Calculated properties

Tetrakis(tert-butoxo)hafnium adsorbed on a full inhibitor layer of butylphosphonic acid (bound by BuPO3H2 + OH* → PC4H10O3* + H2O; 3.4 per nm²), less one molecule per cell, on a-SiO₂ slab with 4.1 surface OH per nm² (1.45 nm² cell, gas at 10 Pa) was studied in transition-state theory on optB88-vdW//r2SCAN+rVV10 (remark: not checked against measurements; one patch of a glass that a learned potential made; the slab has a lower form; with estimated vibrations), where its lg θ_eq for molecular adsorption at 250 °C, with no reactions considered equals -5.6.
Within transition-state theory on rev-vdW-DF2//r2SCAN+rVV10, bis(cyclopentadienyl)ruthenium adsorbed on a full inhibitor layer of 3-hexyne (bound by hexyne → C6H9* + ½ H2; 3.2 per nm²), less one molecule per cell, on bare Ru(0001) (1.57 nm² cell, gas at 10 Pa) (remark: not checked against measurements; with estimated vibrations) is found to have a lg θ_eq for molecular adsorption at 250 °C, with no reactions considered of -8.8.
MoCl5 adsorbed on a full inhibitor layer of acetic acid (bound by AcOH → C2H3O2* + ½ H2; 7.4 per nm²) on pristine W(110) (1.48 nm² cell, gas at 10 Pa) was studied in transition-state theory on r2SCAN+rVV10 (remark: not checked against measurements; each molecule is taken to wait as the bound ion; the adsorbed precursor is ionized, so this holds only at about one per cell; with estimated vibrations), where its lg θ_eq for molecular adsorption at 400 °C, with no reactions considered equals -0.4.
Within transition-state theory on optB88-vdW//r2SCAN+rVV10, tetrakis(dimethylamido)hafnium adsorbed on a full inhibitor layer of ethanol (bound by EtOH → C2H5O* + ½ H2; 6.7 per nm²) on pristine (100) surface of TiN (1.78 nm² cell, gas at 10 Pa) (remark: not checked against measurements; with estimated vibrations) is found to have a lg θ_eq for molecular adsorption at 250 °C, with no reactions considered of -8.8.
Within transition-state theory on optB88-vdW//r2SCAN+rVV10, WF6 adsorbed on a full inhibitor layer of acetic acid (bound by AcOH + OH* → C2H3O2* + H2O; 5.4 per nm²) on a-Al₂O₃ slab with 7.2 surface OH per nm² (1.11 nm² cell, gas at 10 Pa) (remark: not checked against measurements; one patch of a glass that a learned potential made; the reference layer relaxed to a lower form; the slab has a lower form; with estimated vibrations) is found to have a lg θ_eq for molecular adsorption at 400 °C, with no reactions considered of -11.1.
(cyclopentadienyl)tris(dimethylamido)hafnium adsorbed on a full inhibitor layer of hexafluoroacetylacetone (enol) (bound by Hhfac → C5HO2F6* + ½ H2; 2.7 per nm²), less one molecule per cell, on pristine Cu(111) (1.48 nm² cell, gas at 10 Pa) was studied in transition-state theory on optB88-vdW//r2SCAN+rVV10 (remark: not checked against measurements; the inhibitors move aside, over an unknown barrier; with estimated vibrations), where its lg θ_eq for molecular adsorption at 250 °C, with no reactions considered equals -2.4.
Within transition-state theory on HSE06-D3(BJ)//r2SCAN+rVV10, WCl5 adsorbed on a full inhibitor layer of acetic acid (bound by AcOH + NH2* → C2H3O2* + NH3; 4.3 per nm²), less one molecule per cell, on amorphous Si₃N₄ surface with 4.3 NH₂ nm⁻² and 4.3 NH nm⁻² (1.16 nm² cell, gas at 10 Pa) (remark: not checked against measurements; one patch of a glass that a learned potential made; the slab has a lower form; with estimated vibrations) is found to have a lg θ_eq for molecular adsorption at 400 °C, with no reactions considered of -4.4.
Within transition-state theory on optB88-vdW//r2SCAN+rVV10, RuO4 adsorbed on amorphous HfO2 with 6.7 OH per nm² (1.19 nm² cell, gas at 10 Pa) (remark: not checked against measurements; a structure isn't fully relaxed; one patch of a glass that a learned potential made) is found to have a lg θ_eq for molecular adsorption at 250 °C, with no reactions considered of -4.4.
Bis(ethylcyclopentadienyl)ruthenium adsorbed on a full inhibitor layer of 3-hexyne (bound by hexyne → C6H9* + ½ H2; 3.3 per nm²) on bare Mo(110) (1.54 nm² cell, gas at 10 Pa) was studied in transition-state theory on optB88-vdW//r2SCAN+rVV10 (remark: not checked against measurements; with estimated vibrations), where its lg θ_eq for molecular adsorption at 250 °C, with no reactions considered equals -5.7.